Calculated properties

With r²SCAN+U, we obtain for Cr2O3(AsO4) (P1) a volume increase of the Li-filled structure relative to the unfilled host of -7.3 %, a V_avg for Li intercalation of 3.58 V, an average Li binding energy at interstitial sites of 3.58 eV atom⁻¹, a lithium atoms accommodated per host formula unit of 1 and an E_hull of the Li-filled phase (that phase excluded from the hull) of 93 meV per atom.